1. S1 Sb2 Se2 in R3̄m: r2SCAN+rVV10 (remark: may be too low, without LO-TO splitting) highest phonon frequency 252 cm-1
2. Al13 Cr4 Si4 in F4̄3m: r2SCAN meta-GGA highest phonon frequency 511 cm-1, mean phonon frequency 270 cm-1, Debye temperature of the mean phonon frequency 518 K, widest phonon gap 41 cm-1, zero point energy 50.2 meV/atom, isochoric specific heat at 298 K 0.671 J/(g K)
3. FeVF6 in R-3: r2SCAN+U highest phonon frequency 631 cm-1, mean phonon frequency 297 cm-1, Debye temperature of the mean phonon frequency 569 K, widest phonon gap 35 cm-1, zero point energy 55.2 meV/atom, isochoric specific heat at 298 K 0.747 J/(g K)
4. NiGaCr4S8 in F-43m: r2SCAN meta-GGA highest phonon frequency 407 cm-1, highest longitudinal phonon frequency at gamma 403 cm-1, mean phonon frequency 253 cm-1, Debye temperature of the mean phonon frequency 486 K, widest phonon gap 9 cm-1, zero point energy 47.1 meV/atom
5. O6 Pd1 Pt2 Sr1 in Cmmm: r2SCAN meta-GGA highest phonon frequency 679 cm-1, mean phonon frequency 371 cm-1, Debye temperature of the mean phonon frequency 712 K, widest phonon gap 26 cm-1, zero point energy 69.0 meV/atom, isochoric specific heat at 298 K 0.274 J/(g K)
6. BaSrMn2O5 in P4/mmm: r2SCAN+U highest phonon frequency 697 cm-1, highest longitudinal phonon frequency at gamma 654 cm-1, mean phonon frequency 303 cm-1, Debye temperature of the mean phonon frequency 581 K, widest phonon gap 0 cm-1, zero point energy 56.3 meV/atom
7. Cd1 Cl12 Cs4 Sb2 in R3̄m: r2SCAN+rVV10 highest phonon frequency 304 cm-1, mean phonon frequency 111 cm-1, Debye temperature of the mean phonon frequency 214 K, widest phonon gap 16 cm-1, zero point energy 20.7 meV/atom, isochoric specific heat at 298 K 0.349 J/(g K)
8. Ba1 Ca1 Mg1 P2 in Cmc2₁: r2SCAN+rVV10 highest phonon frequency 377 cm-1, highest longitudinal phonon frequency at gamma 377 cm-1, mean phonon frequency 191 cm-1, Debye temperature of the mean phonon frequency 366 K, widest phonon gap 0 cm-1, zero point energy 35.5 meV/atom
9. O3 Tb2 in Ia3̄: r2SCAN meta-GGA highest phonon frequency 601 cm-1, highest longitudinal phonon frequency at gamma 601 cm-1, mean phonon frequency 302 cm-1, Debye temperature of the mean phonon frequency 580 K, widest phonon gap 44 cm-1, zero point energy 56.2 meV/atom
10. ordered Sr₀.₆₂₅Ca₀.₃₇₅Te in R3̄m: r2SCAN+rVV10 highest phonon frequency 206 cm-1, highest longitudinal phonon frequency at gamma 206 cm-1, mean phonon frequency 108 cm-1, Debye temperature of the mean phonon frequency 207 K, widest phonon gap 0 cm-1, zero point energy 20.1 meV/atom
11. H4 K2 Mn3 O12 P4 in R3̄m: r2SCAN+U highest phonon frequency 2500 cm-1, mean phonon frequency 584 cm-1, Debye temperature of the mean phonon frequency 1121 K, widest phonon gap 1303 cm-1, zero point energy 108.7 meV/atom, isochoric specific heat at 298 K 0.699 J/(g K)
12. Al1 F6 Fe1 in R3̄: r2SCAN+U highest phonon frequency 743 cm-1, highest longitudinal phonon frequency at gamma 743 cm-1, mean phonon frequency 341 cm-1, Debye temperature of the mean phonon frequency 655 K, widest phonon gap 31 cm-1, zero point energy 63.5 meV/atom